Calculated properties

- HfZrO4 (P-1, No. 2), point defect K_Zr, alloy with ordered site occupancies: DFT-HSE06 (remark: a further charge may be stable) highest stable charge q 1 e, minimum stable charge state -3 e